Calculated properties

As on Sn's site in rutile SnO2 (space group P42/mnm) (charge +1, atom: Sn with 6 O at 2.03 to 2.13 Å, 3.2 Å from the defect) was studied in r²SCAN, where its ground-state Bader charge of Sn equals 2.57 e and its Sn Bader charge variation ΔQ with respect to the perfect lattice equals -0.01 e.